{"formula": "ordered NiGe0.5Si0.5", "sg": "P21/m", "xc": "DFT-LDA", "density of states within about 0.4 eV of the Fermi level [states/eV per atom]": 0.287}
{"formula": "NbMo3Te8", "sg": "Pm", "xc": "DFT-LDA", "calculated band gap [eV]": 0.0}